First-principles data

Pb2Cd2KRb3 (#6) | DFT (r2SCAN) | lowest optical-branch frequency at the BZ center (negative for an imaginary mode): 34.67 cm-1